Simulation summary

When orthorhombic Ca2GeS4 (Pnma, #62) is calculated with r2SCAN+rVV10, harmonic, the lowest phonon among the waves that double the cell (negative if imaginary) by r2SCAN is 29 cm⁻¹, the highest phonon at Γ without the LO shift by r2SCAN is 412 cm⁻¹, the lowest optical phonon at Γ (negative if imaginary) by r2SCAN is 43 cm⁻¹, the mean phonon frequency by r2SCAN is 215 cm⁻¹, the zero-point energy by r2SCAN is 40.1 meV per atom and the ratio of the lowest phonon gap's upper edge to its lower (1 if there is no gap) by r2SCAN is 1.16. We ran r2SCAN+rVV10, harmonic on orthorhombic ZnLa3Si2 (Pnma, #62) and found that its lowest phonon among the waves that double the cell (negative if imaginary) by r2SCAN is 27 cm⁻¹, its highest phonon at Γ without the LO shift by r2SCAN is 275 cm⁻¹, its lowest optical phonon at Γ (negative if imaginary) by r2SCAN is 39 cm⁻¹, its mean phonon frequency by r2SCAN is 143 cm⁻¹, its zero-point energy by r2SCAN is 26.6 meV per atom and its ratio of the lowest phonon gap's upper edge to its lower (1 if there is no gap) by r2SCAN is 1.13.